{"formula": "SrFe₂HfO₆", "sg": "P4/mmm, No. 123", "xc": "DFT-PBE", "electronic density of states near the Fermi level (within about 0.2 eV) [states/eV per atom]": 0.528, "electron spin polarization in an energy window around EF [%]": -59.39, "maximum spin magnetic moment on a single atom [μB]": 1.882}
{"formula": "Nb₂N", "sg": "P3̄m1, No. 164", "xc": "DFT-PBEsol", "electronic density of states near the Fermi level (within about 0.2 eV) [states/eV per atom]": 0.372, "Fermi-surface average of vF [10⁵ m/s]": 6.289}
{"formula": "CuMgO2", "sg": "P-6m2", "xc": "DFT (LDA)", "electronic density of states near the Fermi level (within about 0.2 eV) [states/eV per atom]": 0.428, "Fermi-surface average of vF [10⁵ m/s]": 3.091}
{"formula": "CoPd₂Ni", "sg": "Cm, No. 8", "xc": "optB88-vdW", "electronic density of states near the Fermi level (within about 0.2 eV) [states/eV per atom]": 1.243, "Fermi-surface average of vF [10⁵ m/s]": 2.471, "electron spin polarization in an energy window around EF [%]": -77.45, "maximum spin magnetic moment on a single atom [μB]": 1.921}
{"formula": "Ti₂TaHfSi₄", "sg": "Pmmm, No. 47", "case": "-1% biaxial strain in the (001) plane", "xc": "DFT-PBE", "electronic density of states near the Fermi level (within about 0.2 eV) [states/eV per atom]": 0.560, "strain energy Es [meV per atom]": 1.473, "mean biaxial stress (tension positive) [GPa]": -1.478}
{"formula": "TaVWC₂", "sg": "R3m, No. 160", "xc": "RPBE", "electronic density of states near the Fermi level (within about 0.2 eV) [states/eV per atom]": 0.606}
{"formula": "Fe3CoMn3", "sg": "Cm", "case": "+1% biaxial strain in the (100) plane, other dimensions held", "xc": "DFT (r2SCAN)", "remark": "doubtful", "electronic density of states near the Fermi level (within about 0.2 eV) [states/eV per atom]": 1.511, "strain energy Es [meV per atom]": 4.354, "mean biaxial stress (tension positive) [GPa]": 6.734}
{"formula": "V2O2Se", "sg": "I41md", "case": "at 4.5 GPa", "xc": "DFT (LDA)", "electronic density of states near the Fermi level (within about 0.2 eV) [states/eV per atom]": 0.842, "maximum spin magnetic moment on a single atom [μB]": 0.000}
{"formula": "TiWRu3Ni3", "sg": "Pmm2", "xc": "DFT (LDA)", "electronic density of states near the Fermi level (within about 0.2 eV) [states/eV per atom]": 0.972}
{"formula": "rock-salt HfC", "sg": "Fm-3m", "case": "+1.5% uniaxial strain along [001]", "xc": "PBE+SOC", "electronic density of states near the Fermi level (within about 0.2 eV) [states/eV per atom]": 0.137, "strain energy Es [meV per atom]": 3.871, "uniaxial stress σ (positive in tension) [GPa]": 6.524}
{"formula": "VW₃Si₄", "sg": "Pmm2, No. 25", "xc": "DFT-PBEsol", "electronic density of states near the Fermi level (within about 0.2 eV) [states/eV per atom]": 0.482}
{"formula": "LiCaPb", "sg": "P6̄m2, No. 187", "xc": "DFT (r2SCAN)", "electronic density of states near the Fermi level (within about 0.2 eV) [states/eV per atom]": 0.368}
{"formula": "InPbSi", "sg": "P6₃/mmc, No. 194", "case": "on the lattice of LiPbSi", "xc": "DFT-PBEsol", "electronic density of states near the Fermi level (within about 0.2 eV) [states/eV per atom]": 0.450}
{"formula": "CsMoF₃", "sg": "Pm3̄m, No. 221", "xc": "DFT (r2SCAN)", "electronic density of states near the Fermi level (within about 0.2 eV) [states/eV per atom]": 0.155, "electron spin polarization in an energy window around EF [%]": 100, "maximum spin magnetic moment on a single atom [μB]": 3.451}
{"formula": "PtNi₂Si₆", "sg": "I4/mmm, No. 139", "case": "at 4.5 GPa", "xc": "DFT (r2SCAN)", "electronic density of states near the Fermi level (within about 0.2 eV) [states/eV per atom]": 0.257}
{"formula": "TiCoPtAl", "sg": "P4mm, No. 99", "xc": "DFT-PBEsol", "electronic density of states near the Fermi level (within about 0.2 eV) [states/eV per atom]": 0.871, "Fermi-surface average of vF [10⁵ m/s]": 2.797, "polarization-averaged intraband plasma energy [eV]": 4.047, "ħω_p,ab [eV]": 4.636, "direction-averaged ρλ [10⁻¹⁶ Ω m²]": 10.35, "ρλ perpendicular to the c-axis [10⁻¹⁶ Ω m²]": 7.726}
{"formula": "MoSiC₂", "sg": "R3m, No. 160", "xc": "DFT (r2SCAN)", "electronic density of states near the Fermi level (within about 0.2 eV) [states/eV per atom]": 0.366, "Fermi-surface average of vF [10⁵ m/s]": 3.167}
{"formula": "BiTaS₄", "sg": "P6̄m2, No. 187", "xc": "PBE+D3(BJ)", "electronic density of states near the Fermi level (within about 0.2 eV) [states/eV per atom]": 0.737}
{"formula": "Ba₂SnNbO₆", "sg": "P4/mmm, No. 123", "xc": "DFT-PBE", "remark": "doubtful", "electronic density of states near the Fermi level (within about 0.2 eV) [states/eV per atom]": 0.102}
{"formula": "TaTiCN", "sg": "R3m", "xc": "AM05", "electronic density of states near the Fermi level (within about 0.2 eV) [states/eV per atom]": 0.327, "Fermi-surface average of vF [10⁵ m/s]": 6.804}
{"formula": "Ta2Nb3N5", "sg": "Immm", "xc": "PW91", "remark": "doubtful", "electronic density of states near the Fermi level (within about 0.2 eV) [states/eV per atom]": 0.329}
{"formula": "RuCo₄Ni₂", "sg": "Cm, No. 8", "case": "+1.6% biaxial strain in the (010) plane", "xc": "DFT (r2SCAN)", "electronic density of states near the Fermi level (within about 0.2 eV) [states/eV per atom]": 0.965, "electron spin polarization in an energy window around EF [%]": -61.42, "maximum spin magnetic moment on a single atom [μB]": 1.955}
{"formula": "Cu2AgSn", "sg": "Fm-3m", "case": "+1.5% biaxial strain in the (001) plane", "xc": "WC", "electronic density of states near the Fermi level (within about 0.2 eV) [states/eV per atom]": 0.215, "Fermi-surface average of vF [10⁵ m/s]": 12.29, "strain energy Es [meV per atom]": 0.933, "mean biaxial stress (tension positive) [GPa]": 0.581}
{"formula": "Ru₃Ni", "sg": "Pmmm, No. 47", "case": "at 7.5 GPa", "xc": "DFT-PBEsol", "electronic density of states near the Fermi level (within about 0.2 eV) [states/eV per atom]": 1.168, "Fermi-surface average of vF [10⁵ m/s]": 3.878}
{"formula": "LuCuSn", "sg": "P63mc", "case": "+1.6% biaxial strain in the (10-10) plane, other dimensions held", "xc": "SCAN", "electronic density of states near the Fermi level (within about 0.2 eV) [states/eV per atom]": 0.138}
{"formula": "HfTi₂N₃", "sg": "P3̄m1, No. 164", "xc": "PBE+rVV10L", "electronic density of states near the Fermi level (within about 0.2 eV) [states/eV per atom]": 0.358}
{"formula": "Lu₆AuHg", "sg": "Pm3̄, No. 200", "xc": "DFT-PBE", "electronic density of states near the Fermi level (within about 0.2 eV) [states/eV per atom]": 1.172}
{"formula": "NiSi2", "sg": "Fm-3m", "case": "at 8 GPa", "xc": "DFT-PBE", "electronic density of states near the Fermi level (within about 0.2 eV) [states/eV per atom]": 0.291, "Fermi-surface average of vF [10⁵ m/s]": 6.511}
{"formula": "Mn₂FePt₃", "sg": "Pmmm, No. 47", "case": "on the lattice of Mn2FeNi3", "xc": "LAK", "electronic density of states near the Fermi level (within about 0.2 eV) [states/eV per atom]": 1.071}
{"formula": "PdBr2", "case": "sheet", "xc": "DFT (r2SCAN)", "electronic density of states near the Fermi level (within about 0.2 eV) [states/eV per atom]": 2.232}
{"formula": "Mg₂Co₃Ni₃C₂", "sg": "P4̄m2, No. 115", "xc": "DFT (r2SCAN)", "electronic density of states near the Fermi level (within about 0.2 eV) [states/eV per atom]": 0.553}
{"formula": "Hf₂TiC₂N", "sg": "P3m1, No. 156", "xc": "r²SCAN+rVV10", "electronic density of states near the Fermi level (within about 0.2 eV) [states/eV per atom]": 0.195}